{"formula": "Ta2CN", "sg": "Pmma", "xc": "GGA-PBE", "energy of formation [eV per atom]": -0.8}